crystal; case; theory; remark; H binding energy (positive if bound) relative to interstitial H 5.6 Å into amorphous SiO₂, Fermi level at the VBM of Si [eV]; EB for H relative to H_i 5.6 Å into a-SiO₂ (EF at Si midgap, EB > 0 bound) [eV]; EB for H relative to H_i 5.6 Å into a-SiO₂ (EF at Si CBM, EB > 0 bound) [eV]
an O dangling bond (backed by one Si) with added H near the interface of SiO2 on Si(001) under 1.5% biaxial compression; 5.4 Å into the amorphous SiO2 from interface 1; DFT (r2SCAN); "one site in one model; a nearby site is lower; a lower state of another sort isn't counted; a lower structure may be missing; the same calculation in HSE06 missed its lab check"; 3.53; 3.53; 3.53